DFT results

HSE06+BSE predicts that NaYS2 [P-3m1] has a binding energy of the lowest direct exciton of 0.625 eV, an energy of the lowest bright exciton of 3.403 eV and a refractive index at 589 nm with excitons of 2.504.